Compound, Method, Remark, Result
amorphous Hf₀.₅₈Si₀.₃Al₀.₁₂O₁.₃₁₆N₀.₄₁₆, r2SCAN with HSE06's shift, a learned potential made the glass, computed optical band gap Eg from the Tauc plot 4.11 eV; index of refraction at 633 nm 2.024
amorphous (Ta₂O₅)₀.₄₂₃(ZrO₂)₀.₃₃₈(Al₂O₃)₀.₁₁₅(SiO₂)₀.₁₂₃, r2SCAN with HSE06's shift, a learned potential made the glass, computed optical band gap Eg from the Tauc plot 4.82 eV; index of refraction at 633 nm 2.016
amorphous (ZrO₂)₀.₅₂(BaO)₀.₃₃(HfO₂)₀.₁₅, r2SCAN with HSE06's shift, a learned potential made the glass, computed optical band gap Eg from the Tauc plot 5.24 eV; index of refraction at 633 nm 2.008
amorphous (HfO₂)₀.₅₂(SrO)₀.₁₉(SiO₂)₀.₁₈(ZrO₂)₀.₁₁, r2SCAN with HSE06's shift, a learned potential made the glass, computed optical band gap Eg from the Tauc plot 5.60 eV; index of refraction at 633 nm 1.898
amorphous Ag₂₀Si₂₂Te₅₈, r2SCAN with HSE06's shift, "a learned potential made the glass; this method failed a lab check: Tauc gap, between like materials", computed optical band gap Eg from the Tauc plot 0.644 eV
amorphous (TiO₂)₀.₆₂₃(Nb₂O₅)₀.₁₄₄(GeO₂)₀.₁₈(Ta₂O₅)₀.₀₅₄, r2SCAN with HSE06's shift, a learned potential made the glass, computed optical band gap Eg from the Tauc plot 4.17 eV; index of refraction at 633 nm 2.217
amorphous (Al₂O₃)₀.₄₇₂(Lu₂O₃)₀.₃₈(HfO₂)₀.₁₄₈, r2SCAN with HSE06's shift, a learned potential made the glass, computed optical band gap Eg from the Tauc plot 5.63 eV; index of refraction at 633 nm 1.832
amorphous Si35Al31B20P14 oxide, r2SCAN with HSE06's shift, a learned potential made the glass, computed optical band gap Eg from the Tauc plot 7.20 eV; index of refraction at 633 nm 1.508
amorphous 66.7SiO2–27.5GeO2–5.8Nb2O5 (mol%), r2SCAN with HSE06's shift, a learned potential made the glass, computed optical band gap Eg from the Tauc plot 5.18 eV; index of refraction at 633 nm 1.555
amorphous (SiO₂)₀.₇₂₆(Al₂O₃)₀.₂₇₄, r2SCAN with HSE06's shift, a learned potential made the glass, computed optical band gap Eg from the Tauc plot 6.53 eV; index of refraction at 633 nm 1.534
amorphous (HfO₂)₀.₆₁₂(Al₂O₃)₀.₂₅(ZnO)₀.₁₃₇, r2SCAN with HSE06's shift, a learned potential made the glass, computed optical band gap Eg from the Tauc plot 5.57 eV; index of refraction at 633 nm 1.934
amorphous (SiO₂)₀.₄₀₇(SrO)₀.₃₅₈(B₂O₃)₀.₁₃(Al₂O₃)₀.₁₀₅, r2SCAN with HSE06's shift, a learned potential made the glass, computed optical band gap Eg from the Tauc plot 6.38 eV; index of refraction at 633 nm 1.600
amorphous Ge₁₀As₁₁Sb₁₇S₆₂, r2SCAN with HSE06's shift, "a learned potential made the glass; this method failed a lab check: Tauc gap, between like materials", computed optical band gap Eg from the Tauc plot 2.21 eV
amorphous (Al₂O₃)₀.₆₆₇(MgO)₀.₂₃₃(SrO)₀.₁, r2SCAN with HSE06's shift, a learned potential made the glass, computed optical band gap Eg from the Tauc plot 5.35 eV; index of refraction at 633 nm 1.669
amorphous Si₀.₇Al₀.₂₃Ba₀.₀₇O₀.₈₇N₀.₆₃, r2SCAN with HSE06's shift, a learned potential made the glass, computed optical band gap Eg from the Tauc plot 5.17 eV; index of refraction at 633 nm 1.767
amorphous Si₀.₈₁Al₀.₁₉O₁.₁₆N₀.₄₉₇, r2SCAN with HSE06's shift, a learned potential made the glass, computed optical band gap Eg from the Tauc plot 5.76 eV; index of refraction at 633 nm 1.691